## YInTe$_4$ (I4/mcm)
r2SCAN+rVV10 results
E$_{form}$: -0.74 eV/atom

## ferric niobate (P$\bar{4}$2$_1$m)
r2SCAN+U results
ρ: 5.29 g cm⁻³
E$_{hull}$ (compound itself excluded from the hull): 24 meV atom⁻¹

## MoTc2Si (P4/mmm), spin-orbit: if heavy
r2SCAN with the coupling to phonons results
γ (r2SCAN, with SOC correction if any): 9.93 mJ/(mol K²)

## Sn$_3$Te$_2$Se (Pnma), (301) slab
r2SCAN results
γ$_{surf}$: 0.17 J m-2

## SrSn$_4$ (Cmcm)
r2SCAN results
ρ: 6.44 g cm⁻³
E$_{hull}$ (compound itself excluded from the hull): 69 meV atom⁻¹
cohesive energy of the solid: 3.26 eV/atom
DOS at E$_F$: 0.46 per eV per atom

## Ba2LaZnTe2 (P-3m1)
r2SCAN results
E$_{form}$: -1.28 eV/atom

## Rh$_4$Si$_5$Se$_3$ (P1)
r2SCAN+rVV10 results
ρ: 6.58 g cm⁻³
cohesive energy of the solid: 5.15 eV/atom
DOS at E$_F$: 0.181 per eV per atom

## CsLiGaF5 (C2/c)
a learned potential, on a structure that the potential relaxed and DFT didn't results
volume of the MLFF-optimized structure without DFT optimization: 14.72 Å³ per atom
E$_f$ (MLIP energy and geometry, not DFT-relaxed): -3.083 eV/atom
MLIP energy above competing phases (MLIP-relaxed structure, no DFT relaxation): 21 meV atom⁻¹

## PtGeS (P2$_1$3)
r2SCAN results
ρ: 9.66 g cm⁻³
E$_{hull}$ (compound itself excluded from the hull): 18 meV atom⁻¹

## Sn$_4$GeSe$_5$ (Pnma)
r2SCAN+rVV10 results
average volume per atom: 26.5 Å³ per atom

## KPt$_2$O$_3$ (R$\bar{3}$m)
optB86b-vdW results
average volume per atom: 17.3 Å³ per atom

## Ca$_2$MgPd$_3$ (R$\bar{3}$m), spin-orbit: if heavy
phonons alone in r2SCAN, at 300 K results
r2SCAN electron-phonon resistivity at 300 K, SOC-corrected where applicable: 8.62 μΩ·cm
r2SCAN electron mean free path at 300 K, including any spin-orbit correction: 20.7 nm

## Na$_3$SnBi$_2$ (Pmma)
r2SCAN+rVV10 results
transparency bandwidth above the lowest plasmon energy: 0.13 eV
width of the hyperbolic energy window: 1.47 eV
C* value in CIELAB colour space: 2
L*: 87
CIELAB a*: 0.00
CIELAB b*: -2

## Ca$_3$Y$_2$As$_3$ (P6$_3$/mcm)
r2SCAN results
K$_0$: 58 GPa

## Cs$_2$HgSiTe$_4$ (C2)
r2SCAN results
high-frequency dielectric constant ε$_∞$ (r2SCAN): 5.68

## C$_3$H$_5$NS$_2$ (P$\bar{1}$)
r2SCAN+rVV10 results
ρ: 1.67 g cm⁻³
E$_{hull}$ (compound itself excluded from the hull): 146 meV atom⁻¹
cohesive energy of the solid: 4.24 eV/atom

## Mg$_4$Al$_2$Te$_7$ (C2)
r2SCAN results
magnetization M: 0.00 μB/atom

## Al$_4$AsP$_3$ (Amm2), (010) slab
r2SCAN+rVV10 results
γ$_{surf}$: 1.11 J m-2

## boron monosulfide (C2/m)
r2SCAN+rVV10 results
κ$_L$ along a at 300 K (BTE, r2SCAN): 28.65 W/(m·K)
b-axis lattice thermal conductivity at 300 K from the Boltzmann transport equation with r2SCAN: 204.04 W/(m·K)
lattice thermal conductivity along [001] at 300 K obtained by solving the BTE with r2SCAN force constants: 50.21 W/(m·K)
phonon mean-free-path at a normalised accumulated thermal conductivity of 0.5 at 300 K (Peierls–Boltzmann equation, r²SCAN): 237.2 nm
average lattice thermal conductivity κ$_L$ at 300 K without isotope scattering (Boltzmann transport equation, r2SCAN): 113.14 W/(m·K)
relative weight of four-phonon processes in the scattering of heat-conducting phonons at 300 K (r2SCAN Boltzmann transport): 1.8 %

## Nb2VGe2 (P4/mbm)
PBEsol results
magnetization M: 0.00 μB/atom

## alpha-MoO3 (Pnma)
G0W0 with the Bethe-Salpeter equation (from r2SCAN) results
lowest G₀W₀-BSE excitation energy at Q = 0: 3.65 eV
binding energy E$_b$ of the lowest singlet exciton (G₀W₀ bands): 0.96 eV

## Sn$_2$TeSe (P2$_1$/c)
r2SCAN+rVV10 results
average volume per atom: 30.0 Å³ per atom

## Cu$_3$Pa$_7$O$_{19}$ (P6$_3$/m)
r2SCAN+U results
shear elastic modulus: 45.7 GPa
modulus of elasticity in tension: 124 GPa

## HgCd$_2$ (I4/mmm)
G0W0 from r2SCAN results
G0W0 electron lifetime at 2 eV: 15.3 fs
G₀W₀ IMFP for 2 eV electrons: 23.0 nm
G₀W₀ IMFP for 5 eV electrons: 5.1 nm
hot-hole lifetime at 2 eV (G0W0): 10.8 fs
inelastic mean free path (IMFP) of 2 eV holes from G₀W₀: 13.2 nm